Compound; Case; Method; Remark; log10 k for the surface reaction of the adsorbed reactant (k in s⁻¹, 100 °C); log10 k for the surface reaction of the adsorbed reactant (k in s⁻¹, 200 °C); log10 k for the surface reaction of the adsorbed reactant (k in s⁻¹, 300 °C); log10 k for the surface reaction of the adsorbed reactant (k in s⁻¹, 400 °C)
α-cristobalite SiO2(101) with 4.9 single silanols per nm²; "reaction Ga-O-H* + SiMe3(NMe2) → Ga-O-SiMe3* + HNMe2 (next cycle's ligand exchange; following O-H* + GaMe3 → O-GaMe2* + CH4 and then O-GaMe2* + H2O → O-GaMe(OH)* + CH4 and then O-GaMe(OH)* + H2O → O-Ga(OH)2* + CH4; the grafted Ga is bonded to one O and one OH of the surface), 1.63 nm² cell"; transition-state theory on HSE06-D3(BJ)//r2SCAN+rVV10 with a ωB97M-V cluster correction; "r2SCAN+rVV10 missed its lab check on barriers; a higher saddle may lie on the way; the barrier may be largely the molecule's release from another site; the starting surface has a lower form"; -6.5; -2.6; -0.2; 1.6